formula & space group & system & functional & remark & result \\
\hline
CdZn3SSe3 & Cm & - & GLLB-SC & - & reciprocal of the direction-averaged inverse hole effective mass 0.332 m0 \\
Sc$_2$HfC$_2$ & Immm, No. 71 & - & r²SCAN & - & a-axis lattice constant 3.282 Å; lattice parameter b 4.659 Å; unit-cell edge length c 10.03 Å; density ρ 6.334 g/cm^3; mean distance to the closest neighbouring atom 2.289 Å; average nearest-neighbor distance around Sc (CN = 4) 2.317 Å \\
ZnCdAl$_2$Br$_8$ & P1, No. 1 & - & DFT-LDA & doubtful & reciprocal of the direction-averaged inverse hole effective mass 1.553 m0 \\
BaLaAu$_2$Zn$_2$ & P$\bar{3}$m1, No. 164 & - & optB88-vdW & - & enthalpy of formation -0.7 eV atom⁻¹ \\
TiCuAl & Immm & - & GGA-PBEsol & - & calculated E$_{gap}$ 0.0 eV \\
BaCa2I5Br & Cm & - & PET-MAD-S 1.6 (machine-learned potential) & - & bulk modulus B$_0$ 18 GPa \\
Ta2Ge & I4/mmm & on the lattice of Ta2Sn & HSEsol & - & DOS within ~0.2 eV of E$_F$ 0.310 states/eV per atom; Fermi-surface average of v$_F$ 7.139 10⁵ m/s \\
Hf$_3$Ni$_2$Ga & P4/mmm, No. 123 & - & GGA-PBEsol & - & ρ$_{0λ}$ within the basal plane 11.25 10⁻¹⁶ Ω m²; ρ$_{0λ}$ along c 17.03 10⁻¹⁶ Ω m²; Hill-averaged Poisson ratio 0.351; longitudinal wave speed c$_L$ in a polycrystal 4.122 km/s; polycrystalline transverse sound velocity 1.977 km/s; θ$_D$ from the mean sound velocity 261.3 K \\
Y6MoO12 & R-3 & -3% uniaxial strain along [11-20] & GGA-PBEsol & - & strain energy 6.591 meV atom⁻¹; axial stress under uniaxial loading (tensile positive) -5.347 GPa \\
RuIn$_2$ & Fddd, No. 70 & at 3 GPa & r2SCAN+SOC & - & cell volume per atom 18 A^3/atom \\
Li$_2$RhO$_2$F & P$\bar{3}$m1, No. 164 & - & WC & doubtful: it includes the strain energy of another functional's geometry & enthalpy of formation -1.8 eV atom⁻¹ \\
Ba$_2$MgIn$_3$ & Cm, No. 8 & +1.5% biaxial strain in (001), no Poisson relaxation & r2SCAN+SOC & - & DOS within ~0.2 eV of E$_F$ 0.491 states/eV per atom \\